Simulation summary

ZrAgAl [I4mm, tetragonal], (100) slab, 10.6-Å-thick slab
functional: r²SCAN+SOC
density of states within about 0.2 eV of the Fermi energy: 0.704 states/eV per atom

RhAs, film, in (100) orientation,, about 11 Å thick, with phosphorus in place of the outermost arsenic
functional: DFT (r2SCAN)
density of states within about 0.2 eV of the Fermi energy: 0.529 states/eV per atom

PdAuSn6Sb2, film, in (100) orientation,, thickness t ≈ 12 Å (ordered-cell indices), Bi substitution at the outermost Sn sites
functional: BEEF-vdW
density of states within about 0.2 eV of the Fermi energy: 0.515 states/eV per atom

Zr4ZnGa [P4/mcc, tetragonal], (101) slab, 4.1-Å-thick slab
functional: r²SCAN+SOC
density of states within about 0.2 eV of the Fermi energy: 1.238 states/eV per atom

MoNi3 [P6_3/mmc, hexagonal], (10-10) slab, 4.3-Å-thick slab
functional: DFT (PBEsol)
density of states within about 0.2 eV of the Fermi energy: 0.783 states/eV per atom

Pd2AgSb [Fm-3m], (110) surface, 6.8 Å film
functional: DFT (LDA)
remark: doubtful
density of states within about 0.2 eV of the Fermi energy: 0.504 states/eV per atom

Mg2Y3Sc [P4/mmm], (101) surface, 3.5 Å film
functional: DFT (PBEsol)
density of states within about 0.2 eV of the Fermi energy: 2.544 states/eV per atom

RuRhAlSi [F-43m, cubic]
functional: DFT (r2SCAN)
density of states within about 0.2 eV of the Fermi energy: 0.297 states/eV per atom
mean Fermi velocity ⟨vF⟩: 3.937 10⁵ m/s

ZrMoN [P4/nmm, tetragonal]
functional: DFT (r2SCAN)
density of states within about 0.2 eV of the Fermi energy: 0.396 states/eV per atom

Co2AsTe2 [P6_3/mmc, hexagonal]
functional: vdW-DF3-opt2
density of states within about 0.2 eV of the Fermi energy: 0.516 states/eV per atom

Pd6ZnSi [I4/mmm], (100) surface, 4.0 Å film
functional: HSE03
remark: doubtful
density of states within about 0.2 eV of the Fermi energy: 0.302 states/eV per atom

Mg3Rh2NiIn3 [P-62m, hexagonal], (10-10) slab, 19.6-Å-thick slab
functional: GAM
density of states within about 0.2 eV of the Fermi energy: 0.473 states/eV per atom

Cu2PS4 [I-42m], (101) surface, 13.8 Å film
functional: DFT (r2SCAN)
density of states within about 0.2 eV of the Fermi energy: 0.880 states/eV per atom

Ti4MnIr, film, in (110) orientation,, about 8 Å thick, with copper in place of the outermost iridium
functional: hybrid DFT (HSE06)
density of states within about 0.2 eV of the Fermi energy: 0.541 states/eV per atom

Mg2AuAg [Fm-3m, cubic], (110) slab, 9.2-Å-thick slab
functional: DFT (r2SCAN)
density of states within about 0.2 eV of the Fermi energy: 0.323 states/eV per atom

Ge4C, film, in (11-20) orientation,, approximately 7 Å thick, {110} in cubic notation, with silicon replacing the outermost germanium
functional: DFT (LDA)
density of states within about 0.2 eV of the Fermi energy: 0.368 states/eV per atom